r²SCAN+rVV10 predicts that BeTe(110) grown on AlInP₂(112) [zincblende (110)] has a W_sep of 1.57 J/m2, a shortest nearest-neighbour distance across the interface of 2.14 angstrom and an interface dipole potential step ΔV of 0.00654 eV.